With r2SCAN+U, we obtain for HoCrO3 (space group Pnma, no. 62) an effective hole mass parallel to a of 3.3 mₑ, a hole mass parallel to the c-axis of 3.9 mₑ and a hole effective mass along [010] of 4.2 mₑ.